Within PBE+D3(BJ), an ultrathin sheet of BiSb₅Te₉ (Cm, no. 8) (2 ML) is found to have a cleavage energy E_cl of 0.46 J m-2.

A (110)-oriented film of BeAlB (thickness ≈ 9 Å) was studied in PBE, where its work function equals 4.45 eV.

Within MACE-MPA-0 (machine-learned potential), ordered Na₀.₅Li₀.₅YSe₂ (C2/m, no. 12) is found to have an E_form of -1.71 eV per atom.

Within PET-MAD-S 1.6 (machine-learned potential), TaWC2 (Pmm2) is found to have an atomic volume of 11.0 Å^3/atom.